Computed values

crystal, space group, system, theory, remark, highest optical phonon frequency at Γ [1/cm]
Na2TlInF6, "R3, no. 146", +1.5% shear strain between [0001] and [11-20], DFT (PBEsol), without LO-TO splitting, 456